Calculated properties

Task: estimate the transition-state theory on optB88-vdW//r2SCAN+rVV10 (no better than guessing on published processes) result for the initial uptake of bis(cyclopentadienyl)dihydridomolybdenum with no inhibitor on bare Mo(110) versus amorphous TiO2 with 4.1 OH per nm² (precursor at 10 Pa) (remark: r2SCAN+rVV10 missed its lab check on sticking probabilities; first steps on ideal surfaces, not a film's selectivity; one patch of a glass that a learned potential made; this approach missed its lab check on selectivity; uptake on Mo(110) may be too high).
Answer: log10 of the uptake selectivity for Mo(110) over TiO2 (ratio of rates) at 350 °C 2.0